rev-vdW-DF2 predicts that the reaction Zn(C2H5)* → Zn* + C2H5* on Mo(110) (remark: this method puts whole depositions too far uphill) has a ΔE_r (each adsorbed species calculated separately) of -0.79 eV.
optB88-vdW//rev-vdW-DF2 gives the reaction Ru(cyclo[C(CH2CH3)CCHCHCH])(dmpd)* → Ru(dmpd)* + cyclo[C(CH2CH3)CCHCHCH]* on Ru(10-15) (dmpd: 2,4-dimethylpentadienyl) (remark: this method puts whole depositions too far uphill) a ΔE_r (each adsorbed species calculated separately) of -0.42 eV.